First-principles data

Q: What does vdW-DF2 give for Hf(OMe)4 adsorbed on bare RuO2(110) (coverage 0.85 per nm², intact)?
A: The d_min(Hf_ads-O_surf) is 2.32 Å.

Task: estimate the r²SCAN+rVV10 result for Hf(NEtMe)4 adsorbed on hydroxylated hexagonal La2O3(0001), with 10.0 OH per nm² (coverage 0.83 per nm², intact) (remark: one of several forms of this termination; the surface is metastable, as it has a lower form; a bond of the surface opens).
Answer: d_min(Hf_ads-O_surf) 2.20 Å, shortest O-H···N hydrogen bond length, from surface H to acceptor N 1.87 Å, largest change in Hf-N bond length on adsorption 0.121 Å and largest change in C-N bond length on adsorption 0.010 Å

Q: What does rev-vdW-DF2 give for HfCp2Cl2 adsorbed on W(110), with half a layer of O in threefold hollows (2×1) (coverage 0.88 per nm², intact)?
A: The d_min(Hf_ads-O_surf) is 2.21 Å.

Q: What does r²SCAN+rVV10 give for Hf(OMe)4 adsorbed on bare α-MoO3(010) (coverage 0.77 per nm², intact)?
A: The d_min(Hf_ads-O_surf) is 2.42 Å, the largest change in Hf-O bond length on adsorption is 0.072 Å and the largest change in C-O bond length on adsorption is 0.027 Å.

Task: estimate the vdW-DF2 result for HfBr4 adsorbed on TiN(111), with a full layer of O in the places of the next N, and H on one O in three (coverage 1.08 per nm², intact) (remark: an idealized termination).
Answer: d_min(Hf_ads-O_surf) 2.08 Å

Q: What does r²SCAN+rVV10 give for Hf(NMe2)4 adsorbed on amorphous Si2N2O with 1.7 NH2, 3.4 OH and 3.4 NH per nm² (coverage 0.85 per nm², intact) (remark: one small patch, and a learned potential made the glass; the surface is metastable, as it has a lower form)?
A: The d_min(Hf_ads-O_surf) is 2.69 Å, the shortest O-H···N hydrogen bond length, from surface H to acceptor N is 1.66 Å, the largest change in Hf-N bond length on adsorption is 0.062 Å and the largest change in C-N bond length on adsorption is 0.016 Å.

Task: estimate the r²SCAN+rVV10 result for Hf(OiPr)4 adsorbed on amorphous SiO2 with 4.1 Si-CH3 per nm² (coverage 0.34 per nm², intact) (remark: one small patch, and a learned potential made the glass; at best metastable, as a reacted form is lower in r2SCAN+rVV10).
Answer: d_min(Hf_ads-O_surf) 2.96 Å, largest change in Hf-O bond length on adsorption 0.036 Å and largest change in C-O bond length on adsorption 0.016 Å

Q: What does r²SCAN+rVV10 give for adsorbed HfCl4 on amorphous InGaZnO4 at an OH coverage of 6.9 groups per nm² (coverage 0.86 per nm², intact) (remark: one small patch, and a learned potential made the glass; the surface is metastable, as it has a lower form; a bond of the surface opens)?
A: The d_min(Hf_ads-O_surf) is 2.00 Å, the shortest O-H···Cl hydrogen bond length, from surface H to acceptor Cl is 2.02 Å and the largest change in Hf-Cl bond length on adsorption is 0.242 Å.

Task: estimate the vdW-DF2 result for Hf(OiPr)4 adsorbed on Mo(110), with half a layer of O in threefold hollows (2×1) (coverage 0.55 per nm², intact).
Answer: d_min(Hf_ads-O_surf) 2.20 Å

Task: estimate the r²SCAN+rVV10 result for Hf(NEtMe)4 adsorbed on bare Cu2O(111) (coverage 0.81 per nm², intact).
Answer: d_min(Hf_ads-O_surf) 2.13 Å, d_min(N_ads-Cu_surf) 1.94 Å, largest change in Hf-N bond length on adsorption 0.275 Å, largest change in C-N bond length on adsorption 0.039 Å and largest change in C-H bond length on adsorption 0.026 Å

Task: estimate the r²SCAN+rVV10 result for Hf(OEt)4 adsorbed on 4H-SiC(0001), with one OH on each top Si atom (coverage 0.56 per nm², intact) (remark: an idealized termination; at best metastable, as a reacted form is lower in r2SCAN+rVV10).
Answer: d_min(Hf_ads-O_surf) 2.41 Å, O-H(surf)···O hydrogen bond length (shortest, H···O) 1.41 Å, largest change in Hf-O bond length on adsorption 0.125 Å and largest change in C-O bond length on adsorption 0.022 Å

Q: What does rev-vdW-DF2 give for HfCp(NMe2)3 adsorbed on Ru(0001), with a quarter layer of O in hcp hollows (2×2) (coverage 0.99 per nm², intact)?
A: The d_min(Hf_ads-O_surf) is 2.19 Å.